First-principles data

As vacancy in the interfacial region between Al2O3 and the Ga-terminated GaAs(001) substrate, d = 1.7 Å from interface 1 on the GaAs side, upper GaAs (001) face with cation termination contacting Al2O3, 4×Ga coordination by DFT-HSE06 (remark: one site in one model; a metastable level; the defect moves or rebonds away from this site; includes a wider rearrangement of the stack; a lower state of another sort isn't counted; not converged with the cell's size; this method missed its lab check) => trap energy ET − EV for the +1/0 transition, with respect to the GaAs valence band 0.91 eV, depth of the (+1/0) level below the GaAs conduction band minimum 0.34 eV, ε(+1/0) − E_VBM, a-Al2O3 3.67 eV, trap depth below the conduction band of amorphous Al2O3, +1/0 transition 1.77 eV
interstitial H near the interface of HfO2 on GaAs(110), 1.9 Å into the GaAs from interface 2, the lower (110) face of GaAs against HfO2, bonded to 1 As + 1 Ga at charge +1, bonded to 1 Ga at charge -1 by DFT-HSE06 (remark: one site in one model; a metastable level; its depth differs with its charge; this method missed its lab check) => trap energy ET − EV for the +1/0 transition, with respect to the GaAs valence band 1.03 eV, depth of the (+1/0) level below the GaAs conduction band minimum 0.21 eV, ε(+1/0) − E_VBM, a-HfO2 4.16 eV, trap depth below the conduction band of amorphous HfO2, +1/0 transition 1.40 eV